Simulation summary

LaCoSn6 (space group P4/mmm), at 1.5 GPa | optB86b-vdW | N(E) within ~0.2 eV of EF 0.793 states/eV per atom
monoclinic Rh6PdCu (space group C2/m), -0.75% biaxial strain parallel to (001) | r²SCAN | maximum first-shell bond length around palladium 2.711 Å | out-of-plane strain ε⊥ for the (001) orientation 0.698 %
cubic W3Sn (space group Pm-3n) | OFR2 | ΔHf 0.36 eV/atom
monoclinic Y2NiZn (space group P2_1/m) | r2SCAN+rVV10 (remark: doubtful: it includes the strain energy of another functional's geometry) | ΔHf -0.37 eV/atom
hexagonal CrV3C2N2 (space group P-6m2) | GGA-PBEsol | ΔHf -0.58 eV/atom
tetragonal Rb2CrCl2Br2 (space group I4/mmm), AFM, alternating (101) planes | HSE | magnetization M 0.00 Bohr magnetons per atom
cubic BaNbS3 (space group Pm-3m) | MS-PBEl | V/N 23.4 Å3/atom
tetragonal VPt3Zn2 (space group P4/mmm) | LAK | N(E) within ~0.2 eV of EF 0.502 states/eV per atom